Computed values

formula, space group, case, method, density of states within about 0.4 eV of the Fermi level [states/eV per atom]
trigonal W2MoTaSe8, P3m1, 4 GPa, PBE+D3(BJ), 0.204